First-principles data

With ωB97M-V//ωB97X-D3(BJ), we obtain for gaseous W(vinyl)F5 (name: pentafluoro(vinyl)tungsten) a cation relaxation energy (E_rearranged − E_neutral geometry) of -1.72 eV and an energy of the relaxed anion relative to the anion at the neutral geometry of -0.43 eV.